formula & symmetry & functional & remark & formation energy [eV per atom] \\
\hline
V3PtS3Se5 & P3m1 & rVV10 & - & -0.63 \\
Au2Sr2PAs & P-6m2, no. 187 & HSE & - & -0.99 \\
Ga2Co2Sr & I4/mmm, no. 139 & SevenNet-0 (machine-learned potential) & - & -0.23 \\
Hg5CdS4Se2 & P1, no. 1 & BEEF-vdW & - & -0.16 \\
SnCu2MgSe3Te & Cm, no. 8 & r²SCAN & - & -0.55 \\
Cs2NaLuF6 & Fm-3m & r2SCAN+SOC & - & -3.59 \\
KS8 & I4/mmm, no. 139 & r2SCAN+D4 & - & -0.22 \\
Ga4PAsSb2 & Amm2, no. 38 & SevenNet-0 (machine-learned potential) & - & -0.22 \\
Ti5In3 & Cmmm & GGA-PBEsol & - & -0.16 \\
RhBaSi2 & R-3m, no. 166 & HSE & doubtful: it includes the strain energy of another functional's geometry & -0.71 \\
GaAlIn2P2Sb2 & Pm, no. 6 & LDA & - & -0.19 \\
AlInTi2 & I-4m2, no. 119 & mBEEF & - & -0.29 \\
RbCsPdC2 & P3m1 & HSE & - & -0.04 \\
Ba2SCl2 & P-3m1, no. 164 & RPA@r2SCAN & - & -2.72 \\
HfSr2O4 & Pbam, no. 55 & GGA-PBEsol & - & -3.21 \\
In2Au2MgNa & P-3m1, no. 164 & PET-MAD-S 1.6 (machine-learned potential) & - & -0.39 \\